First-principles data

HISS + transition-state theory with r2SCAN prefactors predicts that O-vacancy defect in a-In-Ga-Zn-O of metal composition In:Ga:Zn = 1:1:4 (atomic) (sample #1, 156 atoms) (remark: a learned potential made the glass; not checked against measurements) has an Arrhenius activation energy of the defect diffusivity (q = +2, 100–400 °C) of 1.87 eV and a log10 of the pre-exponential factor of the diffusion coefficient in cm²/s, q = +2, from 100 to 400 °C of -1.6.
r2SCAN+rVV10 predicts that polar orthorhombic (Pca21) Hf0.5Zr0.5O2 with Sc on 12.5% of the cation sites and Ta on 12.5% of the cation sites (stress-free cell, one SQS of composition Hf12Zr12Sc4Ta4O64, uniform +P to -P reversal, polar ↔ spacer layers) (remark: not checked against measurements; another path to the same state is lower) has a barrier height for polarization switching of 76.7 meV per formula unit.